DFT results

AMSET in r2SCAN gives Be1 Ge1 N2 [P21] (temperature: 300, carriers: holes, doping: 18) a Seebeck coefficient α (p-type, carrier concentration 10¹⁸/cm³, 300 K, AMSET) of 532 μV K⁻¹.